Calculated properties

Within r2SCAN+U, Nb2V4O9 (Pbcn) is found to have a density of 5.31 g/cm³ and an energy above competing phases of 6 meV/atom.

Within r2SCAN+rVV10, monoclinic RuAsP3 (Pc) is found to have a density of 5.52 g/cm³, an energy above competing phases of 61 meV/atom and a cohesive energy of 4.51 eV/atom.

monoclinic Mg4InGa3Sb4Se4 (Pm) was studied in r2SCAN+rVV10, where its density equals 4.49 g/cm³, its energy above competing phases equals 110 meV/atom and its cohesive energy equals 3.29 eV/atom.

Within r2SCAN+U, Ba2NdFeO6 (Fm-3m) is found to have a density of 6.51 g/cm³ and an energy above competing phases of 32 meV/atom.

ZrRhSn (Cm) was studied in DFT (r2SCAN), where its density equals 8.47 g/cm³, its energy above competing phases equals -29 meV/atom and its cohesive energy equals 5.63 eV/atom.

monoclinic Ti2WO7 (C2/m) was studied in r2SCAN+U, where its density equals 5.13 g/cm³ and its energy above competing phases equals 85 meV/atom.

Within DFT (r2SCAN), BiInSe2 (C2) is found to have a density of 6.09 g/cm³, an energy above competing phases of 105 meV/atom and a cohesive energy of 2.86 eV/atom.

Within rev-vdW-DF2, trigonal Y3C6Te4 (P-3m1) is found to have a density of 4.93 g/cm³, an energy above competing phases of 60 meV/atom and a states at Fermi level of 0.15 per eV per atom.

orthorhombic ScIrTe3 (Pna21) (no spin) was studied in DFT (r2SCAN), where its density equals 8.26 g/cm³, its cohesive energy equals 4.25 eV/atom and its states at Fermi level equals 0.031 per eV per atom.

Within DFT (r2SCAN), Sc2PdB3C3Bi (R3) is found to have a density of 5.62 g/cm³, an energy above competing phases of 117 meV/atom and a cohesive energy of 6.04 eV/atom.

orthorhombic Mg2HgSe3 (Imm2) was studied in DFT (r2SCAN), where its density equals 4.93 g/cm³ and its cohesive energy equals 2.97 eV/atom.

Ti3N2Cl2 (R-3m) was studied in DFT (r2SCAN), where its density equals 4.12 g/cm³, its energy above competing phases equals 78 meV/atom, its cohesive energy equals 5.57 eV/atom and its states at Fermi level equals 0.36 per eV per atom.

Within r2SCAN+U, monoclinic CaYNbVO6 (Pc) is found to have a density of 5.13 g/cm³ and an energy above competing phases of 1 meV/atom.

Within DFT (r2SCAN), Mn2Al (I4/mmm) is found to have a density of 5.61 g/cm³, an energy above competing phases of 39 meV/atom, a cohesive energy of 3.54 eV/atom and a states at Fermi level of 0.76 per eV per atom.

rock-salt MnO (Fm-3m) was studied in r2SCAN+U, where its density equals 5.38 g/cm³ and its energy above competing phases equals -60 meV/atom. In the lab, it shows a density of 5.37 g/cm³ (cubic, 298 K).

monoclinic ThMn2Fe2P12 (C2/m) was studied in DFT (r2SCAN), where its density equals 5.65 g/cm³, its energy above competing phases equals 42 meV/atom, its cohesive energy equals 4.21 eV/atom and its states at Fermi level equals 0.16 per eV per atom.